Computed values

## Pb6SeTe5 (P-3m1), Sb replacing Pb (site 3 of 3), 1 in 18
AM05 results
remark: doubtful
total spin moment per cell: 0.000 μ_B
maximum local spin moment: 0.000 μ_B

## TiCu2Cs2Se4 (P42/mcm), Mn replacing Cu, 1 in 8
DFT (PBEsol) results
total spin moment per cell: 4 μ_B
maximum local spin moment: 3.565 μ_B

## WMoS4 (P-3m1), Re substituting for Mo, 1 in 8
optB88-vdW results
remark: doubtful
total spin moment per cell: 0.427 μ_B
maximum local spin moment: 0.136 μ_B

## ordered AlAs0.5Sb0.5 (R3m), neutral vacant Sb site, 28-atom cell
PBE+D3 results
remark: doubtful: the moment doesn't fit the electron count, so bands are partly filled on this k-mesh
total spin moment per cell: 0.891 μ_B
maximum local spin moment: 0.194 μ_B

## HgMg2SeTe2 (I-4m2), neutral vacant Mg site, under +2.4% of biaxial strain in the (001) plane (on the ordered crystal's own axes), 30-atom cell
DFT (PBEsol) results
remark: doubtful
total spin moment per cell: 0.201 μ_B
maximum local spin moment: 0.023 μ_B

## Al3Ga3PAs5 (P3m1), Sn replacing As (site 5 of 5), 20% Sn
DFT (PBE) results
remark: doubtful
total spin moment per cell: 0.273 μ_B
maximum local spin moment: 0.093 μ_B

## tetragonal zirconium dioxide, neutral vacant Zr site, 24-atom cell
DFT-LDA results
remark: doubtful
total spin moment per cell: 4 μ_B

## wurtzite aluminum nitride, Pb replacing Al, under +1% of biaxial strain in the (0001) plane, 4.17% Pb
PBE+rVV10L results
total spin moment per cell: 0.983 μ_B
maximum local spin moment: 0.150 μ_B

## wurtzite beryllia, neutral vacant Be site, under +2.4% of biaxial strain in the (0001) plane, 36-atom cell
r2SCAN meta-GGA results
total spin moment per cell: 2 μ_B
maximum local spin moment: 0.369 μ_B

## P2-sodium cobalt oxide, Zn replacing Co, 1 in 8
AM05 results
remark: doubtful
total spin moment per cell: 1 μ_B

## CdCl2, Se substituting for Cl in a sheet, 1 in 24
DFT-LDA results
total spin moment per cell: 1 μ_B
maximum local spin moment: 0.718 μ_B

## CdK4P2 (R-3m), neutral vacant K site (9-fold site), 28-atom cell
DFT-LDA results
total spin moment per cell: 0.982 μ_B
maximum local spin moment: 0.066 μ_B